## tetragonal Sc<sub>3</sub>BC<sub>3</sub> (110) surface (P4/mmm, no. 123), thickness t = 11.7 Å
r2SCAN results
work function Φ: 3.75 eV

## tetragonal ytterbium oxybromide (P4/nmm, no. 129), free-standing 2D crystal, thickness 1 layer
rVV10 results
work function Φ: 6.92 eV

## Au3Sn2Ge2 (C2/m), (001) surface, 12.5 Å film
rev-vdW-DF2 results
work function Φ: 4.60 eV

## orthorhombic CV<sub>2</sub> (001) surface (Pbcn, no. 60), thickness t = 5.0 Å
r2SCAN+D3(BJ) results
work function Φ: 3.58 eV

## BaSr<sub>2</sub>Au<sub>6</sub>, (10-10) surface slab, t<sub>film</sub> ≈ 7 Å, surface ∥ parent {11-20}_hex, Cu replacing the outermost Au
LDA results
work function Φ: 3.43 eV

## tetragonal V<sub>2</sub>MoAu (110) surface (P4/mmm, no. 123), thickness t = 8.8 Å
HSE06 results
work function Φ: 4.60 eV

## orthorhombic Mn<sub>5</sub>Ga<sub>6</sub> (001) surface (Immm, no. 71), thickness t = 17.7 Å
EV93 results
work function Φ: 3.85 eV

## hexagonal SrIn<sub>5</sub> (10-10) surface (P6/mmm, no. 191), thickness t = 13.4 Å
r2SCAN results
work function Φ: 4.03 eV

## B1 yttrium monosulfide (001) surface, thickness t = 16.4 Å
r2SCAN results
work function Φ: 2.23 eV

## YIrSi (Pnma), (010) surface, 8.4 Å film
LDA results
work function Φ: 3.60 eV

## monoclinic In<sub>3</sub>Ga<sub>2</sub>Sn<sub>2</sub> (100) surface (C2/m, no. 12), thickness t = 15.3 Å
r2SCAN results
remark: doubtful
work function Φ: 4.04 eV

## orthorhombic TiMo<sub>11</sub> (010) surface (Cmmm, no. 65), thickness t = 13.2 Å
HSE06 results
work function Φ: 4.57 eV

## tetragonal TiNi<sub>2</sub>Si<sub>2</sub> (100) surface (P4/nmm, no. 129), thickness t = 3.6 Å
PBEsol results
work function Φ: 4.68 eV

## TaNi4Ga (C2/m), (010) surface, 3.9 Å film
HSE06 results
work function Φ: 4.69 eV

## Mg2NiGa3 (Cmcm), (010) surface, 12.7 Å film
vdW-DF2 results
work function Φ: 4.15 eV

## tetragonal Zr<sub>2</sub>Ni<sub>2</sub>GaSb (110) surface (I-42d, no. 122), thickness t = 10.5 Å
r2SCAN+rVV10 results
work function Φ: 3.98 eV

## cubic ScAu<sub>2</sub>Al (110) surface (Fm-3m, no. 225), thickness t = 4.6 Å
MS-B86bl results
work function Φ: 3.95 eV

## tetragonal Sc<sub>4</sub>PdAg<sub>3</sub> (110) surface (P4/mmm, no. 123), thickness t = 4.7 Å
HSE03 results
work function Φ: 3.50 eV

## monoclinic Co<sub>2</sub>Pt<sub>2</sub>Cu<sub>3</sub> (100) surface (C2/m, no. 12), thickness t = 10.2 Å
r2SCAN results
work function Φ: 5.12 eV

## trigonal Fe<sub>5</sub>Ge (11-20) surface (P-3m1, no. 164), thickness t = 6.0 Å
HSE06 results
work function Φ: 4.61 eV

## MgGa2Te4 (R-3m), sheet, 2 layers
rVV10 results
remark: doubtful
work function Φ: 4.58 eV

## In3BiTe4 (I4/mmm), (100) surface, 15.6 Å film
PBEsol results
work function Φ: 4.27 eV

## orthorhombic W<sub>4</sub>Mo<sub>4</sub>Cr (010) surface (Fmmm, no. 69), thickness t = 4.7 Å
vdW-DF-C09 results
work function Φ: 3.90 eV

## RhCu4Zn5 (P4/mmm), (110) surface, 4.2 Å film
r2SCAN results
work function Φ: 4.61 eV

## BaRu2As2, (101) film, about 8 Å thick (on the ordered crystal's own axes), with Bi for the outermost As
LDA results
work function Φ: 4.50 eV

## Sc3Au2CuZn3 (P-62m), (10-10) surface, 18.2 Å film
vdW-DF results
work function Φ: 3.25 eV

## rhombohedral Ta<sub>2</sub>W<sub>3</sub> (10-11) surface (R-3m, no. 166), thickness t = 15.0 Å
r2SCAN+SOC results
work function Φ: 3.57 eV

## trigonal ordered PdTeSe<sub>0.5</sub>S<sub>0.5</sub> (P3m1, no. 156), free-standing 2D crystal, 2L
LDA results
remark: doubtful
work function Φ: 5.95 eV

## Cu2InSn (Pmmn), (100) surface, 4.1 Å film
HSE06 results
work function Φ: 4.37 eV

## NbVMn2, (110) film, about 10 Å thick, with Fe for the outermost Mn
r2SCAN results
work function Φ: 4.54 eV

## Fe3Al2 (Fdd2), (010) surface, 12.3 Å film
HISS results
remark: doubtful: the cells may differ in a second way, such as a distortion that only some of them made, so their differences needn't come from the stated change
work function Φ: 4.41 eV

## Pd<sub>6</sub>Zn<sub>2</sub>B, (111) surface slab, thickness: approx. 9 Å, indexing: ordered cell, substitution: Rh for outermost Pd
v2-sregTM results
work function Φ: 4.90 eV